DFT results

crystal; system; functional; remark; intrinsic coercive field from max. dE/dP along the path, forward switching [MV/cm]; ideal coercive field from the steepest point of the switching energy profile, backward [MV/cm]
polar orthorhombic (Pca21) Hf0.5Zr0.5O2 with Gd on 6.25% of the cation sites and compensating vacancies on 1.56% of the O sites; (111)-oriented film at -2% epitaxial strain, biaxial, one Hf15Zr15Gd2O63 special quasirandom structure, uniform switching through the t-phase; r2SCAN meta-GGA; "the same calculation in r2SCAN+rVV10 missed its lab check; real films switch at far lower fields"; 5.1; 6.3